{"compound": "TbScGe", "system": "(001) thin film, ~8 Å thick, outermost Tb replaced by Y", "method": "HSE12", "density of states within about 0.2 eV of the Fermi level [states/eV per atom]": 0.803}
{"compound": "Hf2Ti2N3(001) slab", "space_group": "C2/m, #12", "system": "15.2 Å thick", "method": "r2SCAN meta-GGA", "density of states within about 0.2 eV of the Fermi level [states/eV per atom]": 0.507}
{"compound": "CsLiHgF6", "space_group": "P312, #149", "method": "DFT-LDA", "density of states within about 0.2 eV of the Fermi level [states/eV per atom]": 1.102}
{"compound": "TiMo3(100) slab", "space_group": "Cmmm, #65", "system": "9.4 Å thick", "method": "BEEF-vdW", "density of states within about 0.2 eV of the Fermi level [states/eV per atom]": 1.046}
{"compound": "HfNb4N5(100) slab", "space_group": "I4/m, #87", "system": "7.0 Å thick", "method": "r2SCAN+SOC", "density of states within about 0.2 eV of the Fermi level [states/eV per atom]": 0.399}
{"compound": "YAuCuIn(110) slab", "space_group": "F-43m, #216", "system": "7.1 Å thick", "method": "rMS-RPBEl", "density of states within about 0.2 eV of the Fermi level [states/eV per atom]": 0.551}
{"compound": "Ti4NiGaN2(11-20) slab", "space_group": "P-6m2, #187", "system": "7.4 Å thick", "method": "r2SCAN meta-GGA", "density of states within about 0.2 eV of the Fermi level [states/eV per atom]": 0.663}
{"compound": "Pt3Sn", "space_group": "P63/mmc, #194", "method": "r2SCAN meta-GGA", "density of states within about 0.2 eV of the Fermi level [states/eV per atom]": 0.530}
{"compound": "TaPd(110) slab", "space_group": "P4/mmm, #123", "system": "3.9 Å thick", "method": "DFT-LDA", "density of states within about 0.2 eV of the Fermi level [states/eV per atom]": 1.063}
{"compound": "MgPtAgGa(110) slab", "space_group": "F-43m, #216", "system": "8.9 Å thick", "method": "r2SCAN meta-GGA", "density of states within about 0.2 eV of the Fermi level [states/eV per atom]": 0.345}
{"compound": "RhPt8Al2", "space_group": "C2/m", "system": "(001) surface, 11.8 Å film", "method": "TM", "density of states within about 0.2 eV of the Fermi level [states/eV per atom]": 0.847}
{"compound": "Al2B2N3As", "space_group": "Cm, #8", "method": "OFR2", "density of states within about 0.2 eV of the Fermi level [states/eV per atom]": 0.124}
{"compound": "LaIrAl2(11-20) slab", "space_group": "R3m, #160", "system": "6.5 Å thick", "method": "DFT-LDA", "density of states within about 0.2 eV of the Fermi level [states/eV per atom]": 0.728}
{"compound": "AlNbC2(11-20) slab", "space_group": "R-3m, #166", "system": "4.7 Å thick", "method": "r2SCAN meta-GGA", "density of states within about 0.2 eV of the Fermi level [states/eV per atom]": 0.412}
{"compound": "BaPt2Sb2", "space_group": "C2/m, #12", "method": "HSE03", "density of states within about 0.2 eV of the Fermi level [states/eV per atom]": 0.490}
{"compound": "VRu3", "system": "(111) thin film, slab thickness of about 9 Å", "method": "r2SCAN meta-GGA", "density of states within about 0.2 eV of the Fermi level [states/eV per atom]": 0.951}
{"compound": "Ta5Mo4Co", "system": "(110) thin film, ~9 Å thick, outermost Co replaced by Ru", "method": "r2SCAN meta-GGA", "density of states within about 0.2 eV of the Fermi level [states/eV per atom]": 0.673, "spin polarisation near the Fermi level [%]": -3.49, "largest spin moment on one atom [μB]": 1.572}
{"compound": "Pd6ZnSi(100) slab", "space_group": "I4/mmm, #139", "system": "10.1 Å thick", "method": "r2SCAN meta-GGA", "remark": "doubtful", "density of states within about 0.2 eV of the Fermi level [states/eV per atom]": 0.519}
{"compound": "SrPd2Au4(100) slab", "space_group": "I4/mmm, #139", "system": "10.4 Å thick", "method": "GGA-PBEsol", "density of states within about 0.2 eV of the Fermi level [states/eV per atom]": 0.416}
{"compound": "CaRh2GaGe", "space_group": "I4mm", "method": "SG4", "density of states within about 0.2 eV of the Fermi level [states/eV per atom]": 0.420}
{"compound": "Ag4In(10-11) slab", "space_group": "R-3m, #166", "system": "7.7 Å thick", "method": "HSE12s", "density of states within about 0.2 eV of the Fermi level [states/eV per atom]": 0.300}
{"compound": "Sc3Rh2In3", "space_group": "P-62m, #189", "method": "r2SCAN meta-GGA", "density of states within about 0.2 eV of the Fermi level [states/eV per atom]": 0.624}
{"compound": "Ag8In(100) slab", "space_group": "I4/mmm, #139", "system": "17.3 Å thick", "method": "vdW-DF2", "remark": "doubtful", "density of states within about 0.2 eV of the Fermi level [states/eV per atom]": 0.259}
{"compound": "MnPdTe2", "space_group": "R3m, #160", "system": "nanosheet, thickness 1 layer", "method": "r2SCAN+rVV10", "density of states within about 0.2 eV of the Fermi level [states/eV per atom]": 0.519, "spin polarisation near the Fermi level [%]": 43.27, "largest spin moment on one atom [μB]": 4.134}